1. thermal ALD of Mo on Mo(110) using MoO2F2 and CH3CH2OH, doses: 10 Pa for 2 s then 100 Pa for 10 s, with 5 s purges: a mean-field microkinetic model on optB88-vdW//rev-vdW-DF2 (worse than guessing on published processes) (remark: this model missed its lab check; saturation is unsure, as dense layers rebuild the surface; no growth of Mo, with solid C favoured; that may be false, as this functional puts deposition too far uphill) net Mo growth per cycle (200 °C) 0.00 atoms/nm²
2. thermal ALD of MoSi2 on Si-terminated tetragonal MoSi2(112) from Mo(CO)6, then Si3H8, doses: 10 Pa for 2 s then 100 Pa for 10 s, with 5 s purges: a mean-field microkinetic model on r2SCAN+rVV10//rev-vdW-DF2 (worse than guessing on published processes) (remark: this model missed its lab check; the model has no sink for the precursor's carbon, so any that stays limits growth; saturation is unsure, as dense layers rebuild the surface; no growth of MoSi2; that may be false, as this functional puts deposition too far uphill) net Mo growth per cycle (100 °C) 0.00 atoms/nm², net Si growth per cycle (100 °C) 0.00 atoms/nm², net Mo growth per cycle (200 °C) 0.00 atoms/nm², net Si growth per cycle (200 °C) 0.00 atoms/nm², net Mo growth per cycle (400 °C) 0.0083 atoms/nm², net Si growth per cycle (400 °C) 0.017 atoms/nm²
3. Mo3Si thermal ALD with alternating MoO2Cl2 and SiH2Cl2 pulses, MoO2Cl2 first, on Si-terminated Mo3Si(110), doses: 10 Pa for 2 s then 100 Pa for 10 s, with 5 s purges: a mean-field microkinetic model on rev-vdW-DF2 (worse than guessing on published processes) (remark: this model missed its lab check; some by-products' volatility is assumed; saturation is unsure, as dense layers rebuild the surface; no growth of Mo3Si, with solid SiO2 favoured; that may be false, as this functional puts deposition too far uphill) net Mo growth per cycle (200 °C) 0.00 atoms/nm², net Si growth per cycle (200 °C) 0.00 atoms/nm², net Mo growth per cycle (300 °C) 0.0051 atoms/nm², net Si growth per cycle (300 °C) 0.010 atoms/nm², net Mo growth per cycle (400 °C) 0.025 atoms/nm², net Si growth per cycle (400 °C) 0.050 atoms/nm²